## periclase (MgO), Na-B pair (Na(Mg)–B(Mg)), charge -1, Cs symmetry
PBEsol at r²SCAN's lattice results
average B–O bond length over 2 bonds to the defect B: 1.509 Å
average Na–O bond length over 5 bonds to the defect Na: 2.185 Å

## SiOₓ glass (x = 1.5, simulated as Si44O66), reaction Si-O + H2 → Si-H + H-O of one molecule with one Si-O bond, at one 1.63 Å bond picked as typical, with the attacked Si bonded to 3 O and 1 Si, and the leaving O to 2 Si at an angle of 146° to the bond
r²SCAN on r²SCAN+rVV10 geometries results
remark: barely checked against measurements; the glass is a bond-switching model; probably about 0.2 eV too low, to judge by coupled cluster on molecules
reaction barrier measured from the free molecule and the empty glass: 2.87 eV
activation barrier ΔE‡ referenced to the molecule's most stable precursor state at the bond: 2.87 eV